Simulation summary

DFT-HSE06 run on CuSiAsSe in Pmn21 finished: calculated minimum direct band gap = 0.89 eV
DFT-r2SCAN run on cubic ZnRh₂Li in Fm-3m finished: E_f = -0.2 eV/atom